Task: estimate the PBE0-D3(BJ)//ωB97X-D3(BJ) result for the BCl⁻ + NH2 channel of dissociative attachment to BCl(NH2) in the gas phase (remark: not checked against measurements).
Answer: thermochemical threshold energy at 0 K 4.20 eV

Q: What does PBE0-D3(BJ)//ωB97X-D3(BJ) give for dissociative electron attachment to gas-phase SnFBr yielding Br⁻ and SnF (remark: not checked against measurements)?
A: The thermochemical threshold energy at 0 K is 0.23 eV.